Calculations on U8AlSb8Te7 (0 0 1) in I4mm with r2SCAN+rVV10 yield a surface energy per unit area of 0.52 J/m². Calculations on Pd7Te in Fm-3m with GGA-PBEsol yield a bulk modulus B0 of 185 GPa. With r²SCAN, we obtain for A15 Nb3Sb (2 1 1) an electron work function of 3.80 eV. Calculations on Os2Si in Pnma with HSE yield a calculated band gap Eg of 0.00 eV. With HSE, we obtain for AgMg2AlSe4 in I-42m a calculated smallest direct band-gap energy Eg,dir of 2.95 eV. Calculations on the (1 1 0) surface of naldrettite (Pd2Sb) with r²SCAN yield an electron work function of 4.55 eV. With r2SCAN+rVV10, we obtain for Mg6PdIn3 in P2_1/m a total magnetic moment per atom of 0.00 μ_B/atom. Calculations on the (20-23) surface of HfTi2N in P63/mmc with r²SCAN yield a surface energy per unit area of 2.11 J/m².